First-principles data

O interstitial near SiO2 on polar-face 4H-SiC, 0.6 Å into the amorphous SiO2 from interface 2, the C face, (000-1), of 4H-SiC against SiO2, bonded to 1 C + 2 Si at charge +2, bonded to 2 Si at charge -2
functional: HSE06
remark: one site in one model; a metastable level; this method missed its lab check
transition level above valence band of 4H-SiC (0/-1): 3.13 eV
transition level below conduction band of 4H-SiC (0/-1): 0.01 eV
transition level above valence band of amorphous SiO2 (0/-1): 5.45 eV
transition level below conduction band of amorphous SiO2 (0/-1): 2.02 eV
transition level above valence band of 4H-SiC (-1/-2): 2.71 eV
transition level below conduction band of 4H-SiC (-1/-2): 0.43 eV